First-principles data

| compound | symmetry | case | functional | remark | result |
|---|---|---|---|---|---|
| Ga3AlCo2 | Pn-3m | - | r²SCAN | - | density of states N(E) averaged over approximately EF ± 0.4 eV 0.597 states/eV per atom; enthalpy of mixing ΔH_mix from the Fm-3m end members CoAl2 and CoGa2 -6.295 meV per atom |
| Hf2TaS4Te2 | Cm | - | r2SCAN+rVV10 | - | density of states N(E) averaged over approximately EF ± 0.4 eV 0.502 states/eV per atom |
| tetragonal AlPt3 | P4/mbm | zinc incorporated on the aluminum sublattice (Zn_Al), 12.5% Zn-doped | HSE06 | doubtful: the k-mesh, or the interpolation on it, may be too coarse | density of states N(E) averaged over approximately EF ± 0.4 eV 0.426 states/eV per atom |
| Co8NbTi3 | Cm | silver incorporated on the titanium sublattice (Ag_Ti) (next to 12 Co and 4 Ti), 1 out of 9 | r2SCAN+SOC | - | density of states N(E) averaged over approximately EF ± 0.4 eV 1.317 states/eV per atom |
| HfZr2Ga2 | P4/mbm | Sn substituting for Ga, 1 in 12 | PBEsol | - | density of states N(E) averaged over approximately EF ± 0.4 eV 0.979 states/eV per atom |
| Ti3IrCo2 | P-3m1 | Mn substituting for Co (site 2 of 3), 1 in 12 | r²SCAN | - | density of states N(E) averaged over approximately EF ± 0.4 eV 0.549 states/eV per atom; spin polarisation near the Fermi level 58.23 %; total spin magnetic moment of the cell 14.21 μB; largest local magnetic moment (spin contribution) 1.582 μB |
| GaRh2Mn | P4/mmm | aluminum incorporated on the gallium sublattice (Al_Ga), 1 out of 8 | r2SCAN+rVV10 | - | density of states N(E) averaged over approximately EF ± 0.4 eV 0.473 states/eV per atom; spin polarisation near the Fermi level 44.58 %; total spin magnetic moment of the cell 35.53 μB; largest local magnetic moment (spin contribution) 3.925 μB |
| Ti2N | P-3m1 | neutral titanium vacancy defect (Vac_Ti), 27-atom host supercell | PBEsol | - | density of states N(E) averaged over approximately EF ± 0.4 eV 0.805 states/eV per atom |
| Mn4WNb | P-3m1 | - | r²SCAN | - | density of states N(E) averaged over approximately EF ± 0.4 eV 1.299 states/eV per atom |
| Ba2PtInO6 | Fm-3m | C substituting for O, 1 in 24 | PBEsol | - | density of states N(E) averaged over approximately EF ± 0.4 eV 0.467 states/eV per atom |
| Nb2PtS6 | - | sheet | HSE06 | - | density of states N(E) averaged over approximately EF ± 0.4 eV 0.077 states/eV per atom |
| Al3Zn4 | P63/m | - | LDA | - | density of states N(E) averaged over approximately EF ± 0.4 eV 0.338 states/eV per atom |
| Ba2In3Ga4Sn | P-4m2 | neutral Ga interstitial, 30-atom cell | r2SCAN+D3(BJ)-ATM+SOC | - | density of states N(E) averaged over approximately EF ± 0.4 eV 0.296 states/eV per atom |
| Pt4NbTa | Cmmm | - | optB88-vdW | - | density of states N(E) averaged over approximately EF ± 0.4 eV 0.440 states/eV per atom |
| Zr6IrTe2 | P31m | W substituting for Zr (14-fold site), 1 in 18 | PBEsol | - | density of states N(E) averaged over approximately EF ± 0.4 eV 0.697 states/eV per atom |
| MnHfSi | Pnma | - | PBEsol | - | density of states N(E) averaged over approximately EF ± 0.4 eV 0.698 states/eV per atom; largest local magnetic moment (spin contribution) 1.549 μB |
| Ir2Hf2La | I4/mmm | platinum incorporated on the iridium sublattice (Pt_Ir), 10% Pt-doped | PBEsol | - | density of states N(E) averaged over approximately EF ± 0.4 eV 0.764 states/eV per atom |
| Zn2Pt2Ba | I4/mmm | strontium incorporated on the barium sublattice (Sr_Ba), 1 out of 5 | HSE06 | - | density of states N(E) averaged over approximately EF ± 0.4 eV 0.281 states/eV per atom |
| Ba4PdCuZn2 | P-6m2 | Au substituting for Pd, 1 in 4 | PBEsol | - | density of states N(E) averaged over approximately EF ± 0.4 eV 0.830 states/eV per atom |
| CuNi2Co | P4/mmm | palladium incorporated on the copper sublattice (Pd_Cu), 1 out of 8 | PBEsol | - | density of states N(E) averaged over approximately EF ± 0.4 eV 1.024 states/eV per atom; spin polarisation near the Fermi level -55.65 %; total spin magnetic moment of the cell 22.39 μB; largest local magnetic moment (spin contribution) 1.738 μB |
| SrAu6Ga2 | C2/m | neutral Au vacancy (9-fold site), 36-atom cell | PBEsol | - | density of states N(E) averaged over approximately EF ± 0.4 eV 0.340 states/eV per atom |
| Nb2CN | Cmc21 | neutral niobium vacancy defect (Vac_Nb), 32-atom host supercell | r²SCAN | - | density of states N(E) averaged over approximately EF ± 0.4 eV 0.443 states/eV per atom |
| InHf2Ba3O9 | P-3m1 | - | r2SCAN+D3(BJ)-ATM | - | density of states N(E) averaged over approximately EF ± 0.4 eV 0.709 states/eV per atom |
| BaSrRu2O6 | I-42m | Bi substituting for Ru, 1 in 6 | PBEsol | - | density of states N(E) averaged over approximately EF ± 0.4 eV 0.495 states/eV per atom; spin polarisation near the Fermi level -10.67 %; total spin magnetic moment of the cell 8.877 μB; largest local magnetic moment (spin contribution) 1.088 μB |